Calculated properties

Task: estimate the PET-MAD-S 1.6 (machine-learned potential) result for Sb4SeSTe4 (space group #6).
Answer: formation energy per atom -0.16 eV/atom